First-principles data

We ran HISS on ordered Al4.5In1.5N (space group P-3m1) (in the Sc9In3N2 lattice) and found that its theoretical energy gap is 0.00 eV.